Computed values

TlPbLaCl6 (space group P-6) / r²SCAN / optical permittivity ε_opt 4.40
NaLi3I4 (space group P3m1) / r2SCAN+rVV10 / calculated band-gap energy 4.05 eV